BrPSe$_{2}$Sr$_{4}$ (#10) by r²SCAN+rVV10 -> calculated minimum direct band gap 1.09 eV
CaN$_{2}$Sn (#122) by DFT-r2SCAN -> E$_{hull}$ 48 meV/atom, crystal binding energy relative to isolated atoms 4.29 eV atom⁻¹, ρ 4.91 g cm⁻³, heat of formation with spin-orbit effects included -0.553 eV atom⁻¹
Rh2SnAs (P21/m) by DFT-r2SCAN -> ε$_{1}$ at 633 nm 5.1, imaginary part of the dielectric function at 633 nm 22
CuNi$_{3}$ (#187) by DFT-r2SCAN -> enthalpy of formation 0.05 eV atom⁻¹
CCaGeY$_{2}$ (#123) by DFT-r2SCAN -> CIELAB lightness 70, CIELAB a* 1, b* coordinate in CIELAB colour space 2, C* value in CIELAB color space 2
MnSe$_{4}$Ta (#10) by r²SCAN+rVV10 -> minimum Mn–Se interatomic distance 2.55 Å, minimum Ta–Se interatomic distance 2.55 Å
GdAgSi (P-62m) by DFT-r2SCAN -> n(Gd 5d) per atom summed over filled states 2.2, centre of gravity of the occupied Gd 5d states with respect to the Fermi energy -2.51 eV, n(Gd 4f) per atom summed over filled states 7.0, centre of gravity of the occupied Gd 4f states with respect to the Fermi energy -5.27 eV, n(Ag 4d) per atom summed over filled states 9.7, centre of gravity of the occupied Ag 4d states with respect to the Fermi energy -5.18 eV
(NH4)2ReI6 (P4/mnc) by r²SCAN+rVV10 -> electron effective mass in the ab plane 0.72 m_e
CrGaMnW (#216) by DFT-r2SCAN -> W-5d N(E$_{F}$) per eV per W atom 0.22, Cr-3d N(E$_{F}$) per eV per Cr atom 1.44, Mn-3d N(E$_{F}$) per eV per Mn atom 1.10, Ga-4s N(E$_{F}$) per eV per Ga atom 0.055, Ga-4p N(E$_{F}$) per eV per Ga atom 0.070
F$_{3}$ISn$_{2}$ (#20) by DFT-r2SCAN -> shear modulus G 8.9 GPa, elastic modulus 21.7 GPa, lateral contraction ratio ν 0.23, ρ 4.98 g cm⁻³, B 12.5 GPa, universal elastic anisotropy (A$_{U}$) 0.65
AlAuGaZr (#47) by DFT-r2SCAN -> ε$_{1}$ at 633 nm 3.6, imaginary part of the dielectric function at 633 nm 20
AcPdSi$_{3}$ (#107) by DFT-r2SCAN -> worst-axis ρ$_{0λ}$ 50.2 ×10⁻¹⁶ Ω m²
I$_{2}$N$_{2}$Sn (#12) by r²SCAN+rVV10 -> calculated energy band gap 2.34 eV
B$_{2}$C$_{2}$Y (#127) by DFT-r2SCAN -> Y-site V$_{zz}$ 1.46 ×10²¹ V/m², η of the EFG at Y 0.00, B-site V$_{zz}$ 1.46 ×10²¹ V/m², η of the EFG at B 0.25, absolute value of the nuclear quadrupole coupling constant of boron 1.43 MHz, B NQR frequency ν$_{NQR}$ (highest line) 0.725 MHz
Cr$_{2}$O$_{6}$ScV (#146) by r²SCAN+U -> E$_{hull}$ 32 meV/atom, ρ 4.78 g cm⁻³
Y6Sb2AsSe3 (C2/m) by r²SCAN+rVV10 -> ⟨q$_{Bader}$⟩(Y) 1.73 e, ⟨q$_{Bader}$⟩(Sb) -1.82 e, ⟨q$_{Bader}$⟩(As) -2.01 e, ⟨q$_{Bader}$⟩(Se) -1.58 e
Zr2SnGeTe2 (P-4m2) by DFT-r2SCAN -> ε$_{1}$ at 633 nm 13, imaginary part of the dielectric function at 633 nm 18
Cu$_{2}$I$_{4}$Mn (#111) by r²SCAN+U+rVV10 -> magnetization M 0.00 Bohr magnetons per atom
Au$_{7}$Ca$_{2}$Ga (#115) by DFT-r2SCAN -> absorption cross section per particle volume (C$_{abs}$/V) for a small sphere immersed in water, 400 to 700 nm 29 μm²/μm³, absorption cross section per particle volume (C$_{abs}$/V) for a small sphere immersed in water, 700 to 1350 nm 4.5 μm²/μm³
NbOs$_{2}$Ta$_{3}$ (#65) by DFT-r2SCAN -> interband ε$_{2}$ at 0.5 eV 49, interband ε$_{2}$ at 0.75 eV 39, interband ε$_{2}$ at 1 eV 35, interband ε$_{2}$ at 1.25 eV 43, interband ε$_{2}$ at 1.5 eV 39, interband ε$_{2}$ at 2 eV 35
NiAu6Zn2 (C2/m) by DFT-r2SCAN -> atomic volume 15.9 Å³ per atom
Zn2Te3O8 (C2/c) by DFT-r2SCAN -> elastic stiffness C11 65.1 GPa, elastic stiffness C12 41.6 GPa, elastic stiffness C13 31.3 GPa, elastic stiffness C22 110 GPa, elastic stiffness C23 20.0 GPa, elastic stiffness C33 73.3 GPa
Cs2RuF6 (I4/mmm) by DFT-r2SCAN -> absolute value of the nuclear quadrupole coupling constant of ruthenium 254 MHz, Ru NQR frequency ν$_{NQR}$ (highest line) 75.8 MHz
Mn$_{3}$Rh$_{4}$Ta (#123) by DFT-r2SCAN -> slope of ln(magnetic moment) vs. ln(volume) 0.27, B 196 GPa